With r²SCAN+rVV10, we obtain for the reaction Ta-O + NH3 → Ta-NH2 + H-O of one molecule with one Ta-O bond in Ta2O5 in the amorphous state (in the pre-reaction complex at one representative 2.13 Å Ta–O bond, attacked Ta coordinated by 6 O, leaving O by 3 Ta at 98° and 147° to that bond) (remark: a learned potential made the glass) an internuclear distance r between the attacked tantalum and the leaving oxygen of 2.13 Å, an internuclear distance r between the attacked tantalum and the nitrogen of the attacking molecule of 2.12 Å, a distance d(N–H) between the molecule's N and the H being transferred of 1.03 Å and a separation between the departing oxygen and the hydrogen being transferred of 3.15 Å.